Mg2TiSiO6 (R3, no. 146) by r2SCAN0 => calculated min. direct gap 6.206 eV